Calculated properties

Compound & Symmetry & Functional & Average atomic basin volume of yttrium from Bader analysis [Å^3] & Average atomic basin volume of manganese from Bader analysis [Å^3] & Average atomic basin volume of iron from Bader analysis [Å^3] \\
\hline
Fe$_3$Mn$_9$Y & C2/m & r²SCAN & 15.5 & 14.4 & 14.6 \\